DFT results

Within r2SCAN on r2SCAN+rVV10 geometries, the Ti-site Fe dopant–oxygen vacancy complex at the 180° (100) domain wall in tetragonal PbTiO3 (with a and b clamped to SrTiO3, charge +1, defect at (0.5, 0.5, 0.5) and (0, 0.5, 0.5) of the non-polar parent's cell, one defect per 65 Å² of wall, wall moving held flat) (remark: not checked against measurements; uncorrected for its images' field, which can attract the wall) is found to have a domain-wall step barrier through the defect, easier direction of 0.094 eV, a harder-direction activation barrier for a domain-wall step across the defect of 0.354 eV, an E_a for domain-wall motion past the defect (overall, easy direction) of 0.675 eV and an E_a for domain-wall motion past the defect (overall, hard direction) of 0.676 eV. the O2 interstitial in amorphous In-Ga oxide with a cation ratio of In:Ga = 1:2 (at a site beside a void where it rests at charge 0 as a triplet O2 molecule, with O bonded to Ga at 2.26 Å, and O bonded to no metal) was studied in HISS (remark: a learned potential made the glass; not checked against measurements, and a related check on crystals missed; one site in one model), where its effective U parameter (correlation energy) equals 0.86 eV. breakdown of SiH(CH3)2 already adsorbed on nickel (111) into SiHCH3* and CH3* was studied in harmonic transition-state theory on RPBE//rev-vdW-DF2, where its lg(k_fwd/s⁻¹) at 200 °C equals 4.1, its lg(k_fwd/s⁻¹) at 300 °C equals 5.5, its lg(k_fwd/s⁻¹) at 400 °C equals 6.5 and its log10(k_rev/s⁻¹) at 300 °C, per site at unit coverages equals 7.5. low-density amorphous InGaZnO4 (mass density 5.53 g/cm³) containing an H_i defect (168-atom sample no. 4) was studied in HSE06 + transition-state theory with r2SCAN prefactors (remark: a learned potential made the glass; the activation energy is too high, to judge by measurements; corrected for the glass's own relaxation), where its log10 D (cm²/s) at 100 °C, E_F at the CBM, with trapping in charge state -1 equals -18.7, its log10 D (cm²/s) at 200 °C, E_F at the CBM, with trapping in charge state -1 equals -15.1, its log10 D (cm²/s) at 300 °C, E_F at the CBM, with trapping in charge state -1 equals -12.8 and its log10 D (cm²/s) at 400 °C, E_F at the CBM, with trapping in charge state -1 equals -11.2. Within optB88-vdW//rev-vdW-DF2, WI4 adsorbed on W(110) (remark: the same calculation in rev-vdW-DF2 missed its lab check on binding energies; some starts fell apart, so it may be short-lived) is found to have a harmonic Gibbs free energy of adsorption at 10 Pa and 200 °C of -5.41 eV, a harmonic Gibbs free energy of adsorption at 10 Pa and 300 °C of -5.11 eV and a harmonic Gibbs free energy of adsorption at 10 Pa and 400 °C of -4.82 eV. splitting of chemisorbed SiClF2 into adsorbed SiF2 and a chlorine adatom on Si-terminated NbSi2(10-12) was studied in r2SCAN+rVV10//rev-vdW-DF2 (remark: not checked against measurements), where its Δ_rE for separately adsorbed species equals -0.33 eV. The removal of one surface atom as AlF3(g) on AlN(10-10), with one F on each top Al and one H on each top N, after replacing 4.3 N per nm² by 3 F each (0.93 nm² cell) was studied in rev-vdW-DF2//r2SCAN+rVV10 (remark: not checked against measurements; a rebuilt layer, which a real surface needn't reach; an upper bound), where its minimum removal energy over the sites sampled, any ligands coming from the surface equals 2.59 eV. Within rev-vdW-DF2, the conversion of adsorbed CHC(CF3)O and adsorbed oxygen into adsorbed CC(CF3)O and adsorbed OH on Ir(111) (remark: this method missed its lab check) is found to have an E_TS − E_IS, with the reactants adsorbed separately as the initial state of 1.51 eV. Within HSE06, P substituting for O (P_O) in hexagonal lanthanum oxide (on the 2d site with 4 La + 3 O neighbours at a mean 2.60 Å) (remark: r2SCAN misplaces the host's 4f levels; an unsure finite-size correction; the host's gap may be too narrow; not checked against measurements) is found to have a (5+/-) CTL above the VBM of 2.97 eV and a (5+/-) CTL below the CBM of 2.31 eV. F in an interstitial position (F_i) in C (carbon) in Fd-3m was studied in r2SCAN with HSE06 band edges (remark: a lower state may be missing; the host's gap may be too narrow), where its (+/0) CTL above the VBM equals 3.40 eV and its donor ionization energy (+/0) equals 1.90 eV. Within DD-PBE0 on r2SCAN geometries, interstitial Sr in organosilicate glass (SiCOH) with a CH3/Si ratio of 2/3 (charge +2, mean over cells) (remark: not checked against measurements; the glass is a bond-switching model) is found to have a ΔE‡ for 10 Å migration from the lowest-energy site of 1.55 eV. the gas-phase dissociative electron attachment e⁻ + FeCpH(CO) → FeH(CO)⁻ + Cp was studied in PBE0-D3(BJ)//ωB97X-D3(BJ) (remark: not checked against measurements), where its reaction threshold energy from thermochemistry at 0 K equals 2.17 eV.